DFT results

[rev-vdW-DF2] B absorbed interstitially just under the Si-terminated (112) surface of WSi₂ (tetragonal), energetically most favourable site 2.15–4.3 Å into the slab, at 1.2 B atoms per square nanometre: Δz of B from the topmost clean-surface atoms (positive outward) = -2.99 angstrom, d_min(B–Si) = 2.00 angstrom, d_min(B–W) = 2.40 angstrom, AIM atomic charge q_B = -1.68 e
[rev-vdW-DF2] B in-diffusion saddle point for the Si termination of NbSi₂(101̄2), B coverage 1.0 atoms/nm², between the most stable surface site and the most stable subsurface site up to 2.15 Å deep (remark: the highest saddle may be that of a move along the surface): Δz of B from the topmost clean-surface atoms (positive outward) = 0.04 angstrom, d_min(B–Si) = 2.05 angstrom, d_min(B–Nb) = 2.32 angstrom, AIM atomic charge q_B = -1.18 e
[rev-vdW-DF2] subsurface boron occupying an interstitial position in Ru(101̄1), 1.5 B atoms/nm², lowest-energy site within 2.15 Å below the surface (remark: a host atom moved far off its site): Δz of B from the topmost clean-surface atoms (positive outward) = -0.42 angstrom, d_min(B–Ru) = 1.98 angstrom, AIM atomic charge q_B = 0.08 e